{"formula": "monoclinic KAgCoBr5", "sg": "No. 15", "xc": "r2SCAN+U+rVV10", "hull distance [meV per atom]": 48, "ρ_calc [g cm⁻³]": 4.17}
{"formula": "Sr6NiCu", "sg": "P-31c", "xc": "r2SCAN meta-GGA", "shortest Sr–Ni distance [angstrom]": 2.98, "shortest Sr–Cu distance [angstrom]": 3.09}
{"formula": "monoclinic Pm2MnCl8", "sg": "No. 12", "xc": "HSE06 hybrid DFT", "remark": "4f moments left out", "max abs(m) in Mn atomic spheres [μB]": 4.52}
{"formula": "tetragonal FrNaS", "sg": "No. 129", "xc": "r2SCAN+rVV10 shifted to the HSE06 gap", "RI (long-wavelength limit)": 1.99, "electronic dielectric constant": 3.98, "RI at 589 nm": 2.08, "Δn(λ → ∞)": 0.009, "Δn(589 nm)": 0.007, "Abbe number": 14}
{"formula": "tetragonal LaY5Au4", "sg": "No. 123", "xc": "r2SCAN meta-GGA", "bulk resistivity times mean free path along the axis where the product is largest [×10⁻¹⁶ Ω m²]": 27.1}
{"formula": "monoclinic Pd8Ge2Te", "sg": "No. 12", "xc": "r2SCAN meta-GGA", "C44 [GPa]": 56.6, "C55 [GPa]": 26.4, "C66 [GPa]": 58.7, "C15 [GPa]": -15.5, "C25 [GPa]": 2.0, "C35 [GPa]": -0.8}
{"formula": "orthorhombic MnRuAl12", "sg": "No. 38", "xc": "r2SCAN meta-GGA", "formation energy [eV/atom]": -0.23}
{"formula": "tetragonal DyRu2Si2", "sg": "No. 139", "xc": "r2SCAN meta-GGA", "unscreened Drude plasma energy [eV]": 4.75, "minimum unscreened plasma energy over polarizations [eV]": 4.25, "position of the lowest plasmon resonance [eV]": 18.33, "solar absorptance α_s (opaque) [%]": 48, "luminous transmittance T_lum for a 10 nm thin film [%]": 30, "width of the hyperbolic region [eV]": 0.00}